Calculations on Cu3Pt2 [I4/mmm, #139] with DFT (r2SCAN) yield a shear modulus of 59.1 GPa and a Young's modulus of 162 GPa.
Calculations on Al3Re4 (107) [I4/mmm, #139] with DFT (r2SCAN) yield a work function of 4.71 eV.
Calculations on RbAgSiTe3 [P213] with r²SCAN+rVV10 yield a magnetic moment of 0.00 μB/atom.
With hybrid DFT (HSE06), we obtain for TaZn2N3 [Cmc2_1, #36] a magnetic moment of 0.00 μB/atom.
Calculations on Ga2Ge2As (101) [I4_1/amd, #141] with DFT (r2SCAN) yield a surface energy of 0.81 J/m2.
With PET-MAD, harmonic, on a structure that the potential relaxed and DFT didn't, we obtain for ThTl2F6 [P-62m, #189] (element: F) a root-mean-square displacement of F along one axis at 298 K by a learned potential of 0.144 Å.
With DFT (r2SCAN), we obtain for BeCa2Si3 [P6/mmm, #191] a magnetic moment of 0.00 μB/atom.
With DFT (r2SCAN), we obtain for tetragonal silicon disulfide [I-42d, #122] (temperature: 300) a lattice thermal conductivity in its best direction at 300 K by the Boltzmann equation in r2SCAN of 16.58 W/(m K), a mean lattice thermal conductivity with one isotope of each element at 300 K by the Boltzmann equation in r2SCAN of 14.77 W/(m K), a share of the heat-carrying phonons' scattering that is by four-phonon collisions at 300 K by the Boltzmann equation in r2SCAN of 10.0 %, a free path beyond which half of the heat is carried at 300 K by the Boltzmann equation in r2SCAN of 46.2 nm, a lattice thermal conductivity along a at 300 K by the Boltzmann equation in r2SCAN of 13.46 W/(m K) and a lattice thermal conductivity along b at 300 K by the Boltzmann equation in r2SCAN of 13.46 W/(m K).
With Boltzmann equation in r²SCAN, we obtain for Al4CON2 [I-42m, #121] a share of the lattice thermal conductivity that is tunnelling between modes at 300 K by the Boltzmann equation in r2SCAN of 0.39 %, a ratio of the best direction's lattice thermal conductivity to the worst's at 300 K by the Boltzmann equation in r2SCAN of 1.01, a lattice thermal conductivity in its worst direction at 300 K by the Boltzmann equation in r2SCAN of 88.34 W/(m K), a mean width of the phonons, as a share of their frequency, at 300 K by the Boltzmann equation in r2SCAN of 0.32 % and a mean lattice thermal conductivity in r2SCAN at 300 K of 88.55 W/(m K).
With DFT (r2SCAN), we obtain for α-Ga2O3 [R-3c] a magnetic moment of 0.00 μB/atom.
With DFT (PBEsol), we obtain for Ga3ZnKP4 [P3m1, #156] a magnetic moment of 0.00 μB/atom.
Calculations on W2Sn3O9 [P6_3/m, #176] with DFT (r2SCAN) yield a computed least direct gap of 3.47 eV.
Calculations on IrRuSb5Te [C2/m, #12] with DFT (r2SCAN) yield a density of 8.42 g/cm³, an energy above competing phases of 12 meV/atom and a cohesive energy of 3.90 eV/atom.
Calculations on CsCaInS3 [C2/c] with vdW-DF3-opt2 yield a magnetic moment of 0.00 μB/atom.
Calculations on SrGe3Si4 [R-3m] with DFT (r2SCAN) yield a formation energy of -0.17 eV/atom.
Calculations on Zn5N4H14O14 [C2/m, #12] with hybrid DFT (HSE06) yield a computed band gap of 4.85 eV.
In experiments on Sm2O3 (Ia-3), the thermal conductivity is 2.08 W/(m K) (cubic). Calculations on samaria [Ia-3, #206] (temperature: 300) with Boltzmann equation in PET-OMat, on a structure that the potential relaxed and DFT didn't yield a mean lattice thermal conductivity at 300 K by the Boltzmann equation in a learned potential of 8.95 W/(m K), a lattice thermal conductivity in its best direction at 300 K by the Boltzmann equation in a learned potential of 8.95 W/(m K), a lattice thermal conductivity in its worst direction at 300 K by the Boltzmann equation in a learned potential of 8.95 W/(m K), a ratio of the best direction's lattice thermal conductivity to the worst's at 300 K by the Boltzmann equation in a learned potential of 1.00, a mean lattice thermal conductivity with one isotope of each element at 300 K by the Boltzmann equation in a learned potential of 9.09 W/(m K) and a mean width of the phonons, as a share of their frequency, at 300 K by the Boltzmann equation in a learned potential of 1.87 %.
With Boltzmann transport at a constant relaxation time (r²SCAN's bands fitted to HSE06's, with spin-orbit coupling), we obtain for Zn2GeSiN4 [I-4, #82] (temperature: 600, bands: hse06, doping: 21) a peak power factor with holes at 600 K for 10 fs of 80.1 μW/(cm K²), a peak power factor with holes at 600 K for 10 fs along the best axis of 83.5 μW/(cm K²) and a ratio of the best axis's peak power factor with holes at 600 K to the worst axis's at that doping of 1.1.
With hybrid DFT (HSE06), we obtain for Al2Zn3As4 [I-42m, #121] a volume of 21.5 Å³/atom.
With r²SCAN+rVV10, with independent particles, we obtain for Ta3Sn4HfS8 [P6_3/mmc, #194] a film's extinction coefficient k at 193 nm of 2.10, a film's refractive index n at 193 nm of 1.88 and a thickness for an optical density of 3 at 193 nm of 51 nm.
With the Boltzmann equation for a metal (r²SCAN, scaled by Ziman's formula, with PBEsol's spin-orbit correction), we obtain for Mg2TaAlB8 [P6/mmm] (spin-orbit: if heavy) a phonon-limited resistivity at 77 K by Ziman's formula in r2SCAN, with any correction for spin-orbit coupling of 0.74 μΩ cm.
With DFT (r2SCAN), we obtain for Al2AuCsTe4 [C2/c, #15] a magnetic moment of 0.00 μB/atom.
With strained cells' levels (r²SCAN, without spin-orbit coupling), we obtain for ordered Mg0.75Cd0.25Sb [P2_1, #4] (temperature: 300, bands: hse06, carriers: electrons, doping: 19) an electrons' deformation potential of 0.6 eV.
Calculations on V2Mo3O14 [C2] with r²SCAN+rVV10 yield a bulk modulus of 34 GPa.